[ωB97M-V/SMD//B3LYP-D4] intermediate in the aqueous cleavage of the In-O bond of In(OH)2(H2O)-OIn(OH)2(H2O) (a cluster model of In2O3) by H2O2 (keeping its O-O bond), 3 further explicit waters, etchant at 1 mol/L, a path on which the metal first binds the new group; at this point: with the bond whole and a new group other than water on the metal: In-O Wiberg bond order (bond to the leaving group) = 0.35, IAO net charge q(In) of the central atom = 1.55 e, intrinsic atomic orbital (IAO) charge of the departing oxygen = -0.90 e
[ωB97M-V/SMD//B3LYP-D4] the first transition state in the aqueous cleavage of the In-O bond of InCl2(H2O)-OIn(OH)2(H2O) (a cluster model of In2O3) by H2O2 (keeping its O-O bond), 3 further explicit waters, etchant at 1 mol/L, a path on which the metal first binds the new group; at this point: In-O forms: In-O Wiberg bond order (bond to the leaving group) = 0.37, IAO net charge q(In) of the central atom = 1.31 e, intrinsic atomic orbital (IAO) charge of the departing oxygen = -0.90 e, WBI of the forming In–O bond = 0.08
[ωB97M-V/SMD//B3LYP-D4] first intermediate in the aqueous cleavage of the In-O bond of In(OH)2(H2O)-OIn(OH)2(H2O) (a cluster model of In2O3) by two HF, 3 further explicit waters, etchant at 1 mol/L, its parts already together, a path on which the metal first binds the new group; at this point: with the bond whole and a new group other than water on the metal: In-O Wiberg bond order (bond to the leaving group) = 0.36, IAO net charge q(In) of the central atom = 1.59 e, intrinsic atomic orbital (IAO) charge of the departing oxygen = -0.92 e, Wiberg bond index of the newly formed In–F bond = 0.43